{"formula": "hydroxylated m-HfO₂(-111) surface (OH coverage: 2.3 nm⁻² terminal, 2.3 nm⁻² bridging)", "case": "band of the bend of OH bonded to Hf (one mode per cell) at the reacting site before the step O-H* + ZrCl4 → O-ZrCl3* + HCl, 1.3 nm² per periodic cell", "xc": "DFT-PBEsol", "remark": "not checked against measurements", "surface-normal component of the infrared intensity per cell [km/mol]": 19}